Simulation summary

monoclinic NaAsS₂ (C2/c) / r²SCAN / electronic dielectric constant: 6.73
CaMgTa2O6 (R3) / r²SCAN / maximum magnetic moment on an individual atom: 0.44 μB / saturation magnetisation μ_0M_s: 0.20 T / modulus of the electron spin polarization P(E_F): 100 % / ferromagnetic stabilization energy relative to the lowest competing magnetic order: 23 meV per magnetic atom
KLiZrF6 (F-43m) / HSE / calculated electronic band gap: 9.08 eV
K3BP2 (C2/c) / r²SCAN+rVV10 / calculated Kane energy at the minimum direct band gap: 0.00 eV
orthorhombic ScCuBaSe₃ (Cmcm) / an independent-particle absorption spectrum (r²SCAN, shifted to HSE06's gap) / independent-particle electronic dielectric constant: 7.20 / long-wavelength birefringence in the independent-particle approximation: 0.160 / long-wavelength refractive index (IPA): 2.68 / spread of the absorption onset energy E_onset between polarisations: 0.70 eV / calculated energy of the absorption threshold above the fundamental gap: 0.70 eV
AgVS2 (P-6m2) / r²SCAN / maximum magnetic moment on an individual atom: 0.85 μB / saturation magnetisation μ_0M_s: 0.00 T / ferromagnetic stabilization energy relative to the lowest competing magnetic order: -26.5 meV per magnetic atom
orthorhombic Co₃ErSi₂ (Imma) / r²SCAN / mean linear thermal expansion coefficient at 300 K within the full quasi-harmonic approximation (r2SCAN): 8.2 ppm/K / fraction of the positive contribution to thermal expansion canceled by modes with negative Grüneisen parameters at 300 K (r2SCAN): 0.0 %
K4Na2O (I4/mmm) / HSE / calculated electronic band gap: 0.00 eV
monoclinic TlGeI₂Cl (Cm) / r²SCAN with spin-orbit coupling / VBM spin splitting (r2SCAN): 2 meV / Rashba parameter at the VBM (r2SCAN): 0.28 eV Å / r²SCAN VB-edge uniaxial spin fraction: 57 % / overall uniaxial spin fraction at the valence band maximum in r²SCAN: 57 % / spin splitting at the bottom of the conduction band with the r2SCAN meta-GGA: 54 meV
Nb2Pd3S8 (Pbam) / HSE / calculated electronic band gap: 1.25 eV
cubic Ag₂MgCa (Fm-3m) / r²SCAN / mass density: 5.37 g/cm^3 / energy relative to competing phases: 35 meV atom⁻¹ / energy of cohesion: 2.61 eV/atom / DOS at E_F: 0.46 per eV per atom
tetragonal AlIr₄Tm (I4/mmm) / a learned potential, on a structure that the potential relaxed and DFT didn't / MLIP-relaxed volume (no DFT relaxation): 15.07 Å^3/atom / energy of formation ΔE_f from a machine-learned interatomic potential at the geometry optimized with that potential rather than DFT: -0.635 eV/atom / ΔE_MLIP vs. competing phases (MLIP-relaxed, not DFT-relaxed): 114 meV atom⁻¹
trigonal Cu₇Li₁₁Sb₂ (P-3m1) / r²SCAN, from the optical spectrum / plasma frequency of the Drude term: 3.47 eV
rhombohedral Bi₂Sn₂Na (R-3m) / anisotropic Eliashberg theory in PBEsol / superconducting transition temperature from anisotropic Eliashberg theory: 2.2 K
cubic PdBaSi (P2₁3) / phonons alone in r²SCAN, at 300 K / electronic mean free path ℓ at T = 300 K calculated with r²SCAN: 12.4 nm
hexagonal ScCsO₂ (P6₃/mmc), carriers: electrons / a model fitted to full electron-phonon transport (PBEsol, on bands fitted to HSE06's) / maximum n-type power factor (direction-averaged, from a model fitted to full matrix elements): 8.4 μW/(cm K²)